| formula | space group | system | experiment | functional | result |
|---|---|---|---|---|---|
| FeSi-type RuSi | P2_13 | - | density = 8.3 g/cm³ (cubic, T^4), a = 4.707 Å (B20) | PBE | density 8.082 g/cm³; mean distance to the nearest neighbour 2.394 Å; lattice constant a 4.735 Å; mean distance from the Ru site to its 13 nearest neighbours 2.709 Å |
| ZnPbSe2 | R-3m | - | - | PBEsol | density 7.778 g/cm³; mean distance to the nearest neighbour 2.768 Å; lattice constant a 3.988 Å; lattice constant c 20.02 Å; mean distance from the Se site to its 3 nearest neighbours 2.683 Å |
| TaHfSi2 | Pmmn | - | - | PBE | density 10.23 g/cm³; mean distance to the nearest neighbour 2.634 Å; lattice constant a 3.703 Å; lattice constant b 7.503 Å; lattice constant c 4.855 Å; mean distance from the Ta site to its 10 nearest neighbours 2.818 Å |
| Rb2RuF6 | P-3m1 | - | - | PBE | density 4.038 g/cm³; mean distance to the nearest neighbour 2.194 Å; lattice constant a 6.063 Å; lattice constant c 4.986 Å; mean distance from the Ru site to its 6 nearest neighbours 1.947 Å |
| β-CsCl | - | - | density = 3.23 g/cm³ (halite type, high-temperature phase), a = 7.11 Å (β (rock salt), above 730 K) | PBE | density 3.155 g/cm³; mean distance to the nearest neighbour 3.538 Å; lattice constant a 7.077 Å; mean distance from the Cs site to its 6 nearest neighbours 3.538 Å |
| Ca3ZnO4 | Imm2 | - | - | PBE | density 3.317 g/cm³; mean distance to the nearest neighbour 2.174 Å; lattice constant a 3.837 Å; lattice constant b 9.637 Å; lattice constant c 6.758 Å; mean distance from the Ca site to its 5 nearest neighbours 2.320 Å |
| RhHfSiP | P4/nmm | - | - | PBEsol | density 9.289 g/cm³; mean distance to the nearest neighbour 2.539 Å; lattice constant a 3.697 Å; lattice constant c 8.907 Å; mean distance from the Rh site to its 8 nearest neighbours 2.506 Å |
| CoSbS | P2_13 | -1% uniaxial strain along [001] | CoSbS (ullmannite type, P213): density = 7.08 g/cm³ (298 K, high-pressure modification, X-ray density) | PBE | density 7.130 g/cm³; mean distance to the nearest neighbour 2.379 Å; shortest distance from Sb to its first shell of neighbours 2.513 Å; longest distance from Sb to its first shell of neighbours 2.538 Å; mean transverse strain 0.161 % |